First-principles data

Task: estimate the r²SCAN+rVV10 result for a surface Ta atom (bonded to 5 N and H, and to C of the adsorbate; 0.6 Å below the adsorbate-free surface's top heavy atom) beside intact adsorbed AlMe2(OiPr) on uncovered, distorted (100) face of TaN in its cubic phase (coverage 0.65 per nm²) (remark: the thin slab distorts; the surface is metastable, as it has a lower form).
Answer: shortest bond length Ta-N 2.23 Å, longest bond length Ta-N 2.34 Å, bond length Ta-H 2.31 Å and bond length Ta-C (to the adsorbate) 2.59 Å